Compound  Symmetry  Case  Theory  Remark  Result
ordered Sn₀.₂₅Ge₀.₁₂₅Si₀.₆₂₅  #25  -  DFT (r2SCAN)  -  formation energy 0.09 eV/atom
Mo₃Nb₂Zr  #123  -  DFT (PBEsol)  without LO-TO splitting  maximum zone-center phonon frequency (no LO-TO splitting) 246 cm⁻¹
Sc₂HfB₆  #191  -  OFR2  -  calculated band gap Eg 0.00 eV
RbNa2CuS2  I4/mmm  -  DFT (r2SCAN)  without LO-TO splitting  maximum zone-center phonon frequency (no LO-TO splitting) 428 cm⁻¹
YNbN2  P63/mmc  +3% biaxial strain in the (0001) plane  DFT (PBEsol)  without LO-TO splitting  maximum zone-center phonon frequency (no LO-TO splitting) 647 cm⁻¹
AgAlTe2  I-42d  +1.6% uniaxial strain along [110], other dimensions held  DFT (r2SCAN)  -  strain-induced change in total energy 1.798 meV/atom; uniaxial stress (+ tensile, − compressive) 1.155 GPa
TiPbF₆  #225  +3% uniaxial strain along [001]  DFT (r2SCAN)  without LO-TO splitting  maximum zone-center phonon frequency (no LO-TO splitting) 623 cm⁻¹
GaAlAsBi  #160  -  DFT (r2SCAN)  -  formation energy -0.20 eV/atom
GaB₂NSb₂  #156  -  AM05  -  V/N 16.3 Å³/atom
half-Heusler MgLiSb  -  -  PET-OMAD-S (machine-learned potential)  -  compression modulus 37 GPa
NaI₂  #12  -  DFT (r2SCAN)  -  V/N 39.5 Å³/atom
ZnFeLu₂O₆  #148  -  DFT (PBEsol)  -  V/N 10.6 Å³/atom